Calculated properties

Task: estimate the r²SCAN-D4//ωB97X-D3(BJ) result for the gas-phase electron-impact dissociative ionization Mn(O2CH) + e⁻ → O2CH⁺ (rearranged) + Mn + 2e⁻ (remark: not checked against measurements).
Answer: minimum energy thermochemically required for the reaction at 0 K 11.83 eV

Task: estimate the r²SCAN+rVV10 result for an adatom of Ti on free-standing monolayer GaS (remark: not checked against measurements).
Answer: binding energy of the free neutral atom to the sheet (positive if bound) 2.70 eV